First-principles data

| compound | symmetry | case | method | remark | result | observed |
|---|---|---|---|---|---|---|
| LaAuGa3 | #107 | using the LaNiGa3 cell parameters | r2SCAN | - | near-Fermi-level density of states (DOS, window half-width ≈ 0.2 eV) 0.245 states/eV per atom; ħω_p (directional average) 4.500 eV; intraband plasma frequency ωp (E ∥ ab) 4.545 eV; intraband plasma energy for polarisation parallel to the c axis 4.407 eV; direction-averaged ρλ 20.26 10⁻¹⁶ Ω m²; (ρλ)_ab 19.78 10⁻¹⁶ Ω m² | - |
| CoAuCu | #156 | - | EAM (force field) | - | lowest zone-centre optic mode frequency (negative when imaginary) 69.65 1/cm | - |
| ordered Hf0.5Zr0.5TiN | #6 | - | WC | doubtful: it includes the strain energy of another functional's geometry | E_f -1.4 eV/atom | - |
| gallium(III) telluride (Ga2Te3) | #12 | - | LDA | - | average volume per atom 29 Å^3/atom | - |
| Co2PdSn4 | #166 | (0001)-plane biaxial strain: +2.25% | r2SCAN+SOC | - | average volume per atom 19 Å^3/atom | - |
| BaSbAs | #156 | - | HSE06 | doubtful: it includes the strain energy of another functional's geometry | E_f -0.8 eV/atom | - |
| ordered Hf0.5Ti0.5Nb4 | #65 | (010)-plane biaxial strain: +1.5% | PBEsol | - | maximum first-shell bond length around niobium 3.353 angstrom; ε⊥ (normal to the (010) plane) -2.180 % | - |
| rhombohedral antimony | - | - | PBEsol | - | lowest zone-centre optic mode frequency (negative when imaginary) 94.77 1/cm | - |
| V2MoRu | #225 | using the Nb2MoRu cell parameters | PBEsol | - | near-Fermi-level density of states (DOS, window half-width ≈ 0.2 eV) 0.673 states/eV per atom | - |
| BaIr2Co | #160 | - | vdW-DF-C09 | - | magnetic moment 0.5 μB per atom | - |
| ZrAuGe2 | #129 | using the ZrCuGe2 cell parameters | BLYP | - | near-Fermi-level density of states (DOS, window half-width ≈ 0.2 eV) 0.429 states/eV per atom | - |
| zincblende gallium antimonide | #216 | - | r2SCAN | - | a-axis lattice constant 6.131 angstrom; mass density 5.518 g cm⁻³; average nearest-neighbor distance 2.655 angstrom; mean Ga–neighbor distance (4 nearest neighbors) 2.655 angstrom | a = 6.1 Å (zincblende, 298 K), density 5.619 g/cm³ (single crystal, 293 K) |
| YAlCO | #166 | - | SOGGA11 | - | me* 0.41 m_e | - |
| ZrV2B2 | #139 | - | PBEsol | - | lowest zone-centre optic mode frequency (negative when imaginary) 215.8 1/cm; basal-plane ρe-ph at room temperature 11.53 μΩ-cm; e-ph resistivity at room temperature (I ∥ c) 15.11 μΩ-cm; electron-phonon coupling strength λ 0.329; electronic MFP λe (T = 300 K) 8.572 nm | - |
| In2Ga2NSb3 | #156 | [11-20]–[0001] shear strain: +1.2% | HSE06 | - | theoretical electronic band gap 0.0 eV | - |
| ScGe2TaO6 | Amm2 | - | RS-DDH | - | theoretical direct band gap 4.729 eV | - |
| AuPbAs | #160 | - | PET-MAD-S 1.6+D3(BJ) (machine-learned potential) | - | VRH shear modulus G 13.27 GPa; E_Hill 36.10 GPa; C11 49.41 GPa; C12 20.29 GPa; C13 32.23 GPa; C33 193.3 GPa | - |
| Ba2Cu3AgO4 | C2/m | +2% uniaxial strain along [010], other dimensions held | r2SCAN | - | static dielectric constant ε0 16 | - |
| ordered W0.25Mo0.75S1.5Te0.5 | #156 | - | PBEsol+SOC | - | theoretical direct band gap 1.176 eV | - |
| K2PbSnBi2 | #156 | - | PBEsol | - | VRH shear modulus G 10.96 GPa; E_Hill 27.82 GPa; C11 38.60 GPa; C12 15.92 GPa; C13 12.98 GPa; C33 24.90 GPa | - |
| AgBTe2 | C2/m | - | LDA | - | average volume per atom 23 Å^3/atom | - |
| Pt5Pd | #65 | - | PBEsol | without LO-TO splitting | highest Γ-point phonon frequency 206 1/cm | - |
| NbSi4C5 | #156 | - | r2SCAN | - | E_f -0.2 eV/atom | - |
| Ba2AuCu2 | R-3m | - | r2SCAN | - | E_f -0.2 eV/atom | - |